Simulation summary

When Ag5Si in Amm2 is calculated with vdW-DF (remark: doubtful: it includes the strain energy of another functional's geometry), the heat of formation is 0.22 eV/atom. When AuGaGeSe4 in I-4 is calculated with vdW-DF-C09 (remark: without LO-TO splitting), the highest Γ-point phonon frequency is 259 cm^-1. We ran r2SCAN+D3(BJ) on Ga6TeSe2S3 in P3m1 and found that its calculated direct band gap is 0.453 eV. When HfS3 in Cmcm is calculated with rev-vdW-DF2, the cell volume per atom is 20.6 Å³ per atom.